Simulation summary

[HSE06] CsCd4P2As [P4/mmm]: calculated minimum direct energy gap = 1.089 eV
[HSE06] LaAcK₂Te₄ [#10]: calculated minimum direct energy gap = 2.408 eV, hole effective mass (harmonic mean over directions) = 0.467 m0